First-principles data

With r2SCAN, we obtain for the (311) surface of CuHf2Si2 (space group C2/m, No. 12) a vacuum work function of 4.05 eV.